Calculated properties

We ran r2SCAN meta-GGA on epsilon-VO(PO₄) in Cc, #9 and found that its calculated density is 3.29 g/cm3, its E_compound − E_competing phases is -71 meV atom⁻¹ and its E_coh per atom is 5.61 eV per atom.
We ran r2SCAN meta-GGA on SrCaGe in Pnma, #62 and found that its calculated density is 3.63 g/cm3, its E_compound − E_competing phases is -32 meV atom⁻¹ and its E_coh per atom is 3.31 eV per atom.
When SnGe₇ in P-43m, #215 is calculated with r²SCAN+rVV10, the calculated density is 5.41 g/cm3, the E_compound − E_competing phases is 34 meV atom⁻¹, the E_coh per atom is 3.95 eV per atom and the density of states at the Fermi energy is 0.01 per eV per atom.
When Cu₂CdGeTeS₃ in Cm, #8 is calculated with r²SCAN+rVV10, the calculated density is 5.18 g/cm3, the E_compound − E_competing phases is 39 meV atom⁻¹ and the E_coh per atom is 3.58 eV per atom.
We ran r2SCAN meta-GGA on Er3Rh7P4 in C2/m and found that its calculated density is 10.34 g/cm3, its E_compound − E_competing phases is -12 meV atom⁻¹ and its density of states at the Fermi energy is 0.56 per eV per atom.
When Zn7Pd(O2)8 in R-3 is calculated with r2SCAN meta-GGA, the calculated density is 5.76 g/cm3, the E_compound − E_competing phases is 265 meV atom⁻¹ and the E_coh per atom is 3.26 eV per atom.
When MoSi2-type Ti₂Pd is calculated with r2SCAN meta-GGA, the calculated density is 7.02 g/cm3, the E_compound − E_competing phases is -30 meV atom⁻¹, the E_coh per atom is 4.93 eV per atom and the density of states at the Fermi energy is 0.58 per eV per atom.
When Zn₂Ge₂AsP₃ in C2, #5 is calculated with r2SCAN meta-GGA, the calculated density is 4.49 g/cm3, the E_compound − E_competing phases is 4 meV atom⁻¹ and the E_coh per atom is 3.24 eV per atom.
We ran r2SCAN meta-GGA on MnFeCo2P2 in Pmc21 and found that its calculated density is 7.27 g/cm3, its E_compound − E_competing phases is 53 meV atom⁻¹, its E_coh per atom is 4.50 eV per atom and its density of states at the Fermi energy is 0.19 per eV per atom.
We ran r²SCAN+rVV10 on La₇CuBr₁₂ in R-3, #148 and found that its calculated density is 4.84 g/cm3, its E_compound − E_competing phases is 53 meV atom⁻¹, its E_coh per atom is 4.41 eV per atom and its density of states at the Fermi energy is 0.40 per eV per atom.
We ran r2SCAN meta-GGA on Y2NiGe in Amm2 and found that its calculated density is 5.92 g/cm3, its E_compound − E_competing phases is 54 meV atom⁻¹, its E_coh per atom is 4.90 eV per atom and its density of states at the Fermi energy is 0.56 per eV per atom.
When Ca2Co3O8 in R-3m is calculated with r2SCAN meta-GGA, the calculated density is 4.41 g/cm3, the E_compound − E_competing phases is 29 meV atom⁻¹ and the E_coh per atom is 4.98 eV per atom.